Formula  System  Theory  Remark  ¹⁷O quadrupolar coupling constant C_Q [MHz]
amorphous InGaZnO4 of low density (5.24 g/cm³)  O atom (bonded to 2 Ga and 1 Zn; 2.99 Å from the defect) at an O vacancy (charge 0; the missing O was bonded to 2 In and 1 Zn; nearest metals In at 1.6 Å, In at 1.7 Å, Zn at 2.2 Å, Ga at 3.2 Å and Zn at 3.3 Å)  LAK on r2SCAN geometries  such values missed their lab check; a learned potential made the glass  3.45